r²SCAN gives NbTa3Na4O12 [Im-3m, no. 229] a mass density of 6.217 g cm⁻³, a mean nearest-neighbour distance of 2.136 angstrom, an a-axis lattice constant of 7.891 angstrom and a Na-site bond length averaged over the 12 nearest neighbours of 2.790 angstrom.

r²SCAN predicts that Cu2ScYO2Te2 [P4mm, no. 99] has a mass density of 6.415 g cm⁻³, a mean nearest-neighbour distance of 2.402 angstrom, an a-axis lattice constant of 3.888 angstrom, a c lattice constant of 9.385 angstrom and a Te-site bond length averaged over the 4 nearest neighbours of 2.648 angstrom.

r²SCAN gives Cs2MgI4 [I4/mmm] a mass density of 4.046 g cm⁻³, a mean nearest-neighbour distance of 3.204 angstrom, an a-axis lattice constant of 5.879 angstrom, a c lattice constant of 18.95 angstrom and a mean nearest-neighbour (NN) separation for iodine of 2.935 angstrom.

r²SCAN+D3(BJ) predicts that InSb3SeTe5 [R3m, no. 160] has a mass density of 6.335 g cm⁻³, a mean nearest-neighbour distance of 2.975 angstrom, an a-axis lattice constant of 4.232 angstrom, a c lattice constant of 60.69 angstrom and an In-site bond length averaged over the 6 nearest neighbours of 2.926 angstrom.

r²SCAN gives YBS3 [C2/m, no. 12] a mass density of 3.572 g cm⁻³, a mean nearest-neighbour distance of 2.092 angstrom, an a-axis lattice constant of 10.75 angstrom, a lattice constant b of 8.089 angstrom, a c lattice constant of 4.193 angstrom and a β (conventional cell) of 92.60 deg.

r²SCAN+rVV10 predicts that PtSnV2S8 [P3m1, no. 156] has a mass density of 4.780 g cm⁻³, a mean nearest-neighbour distance of 2.425 angstrom, an a-axis lattice constant of 3.464 angstrom, a c lattice constant of 22.48 angstrom and a V-site bond length averaged over the 6 nearest neighbours of 2.406 angstrom.

r²SCAN predicts that Nb4B2SnP [P-6m2, no. 187] has a mass density of 7.361 g cm⁻³, a mean nearest-neighbour distance of 2.393 angstrom, an a-axis lattice constant of 3.322 angstrom, a c lattice constant of 12.81 angstrom and a P-site bond length averaged over the 6 nearest neighbours of 2.557 angstrom.

r²SCAN predicts that Al2Ti [P6222, no. 180] has a mass density of 3.387 g cm⁻³, a mean nearest-neighbour distance of 2.709 angstrom, an a-axis lattice constant of 4.976 angstrom, a c lattice constant of 6.985 angstrom and an Al-site bond length averaged over the 10 nearest neighbours of 2.826 angstrom. When Al2Ti (I41/amd) is measured, the density is 3.512 g/cm³ (X-ray density).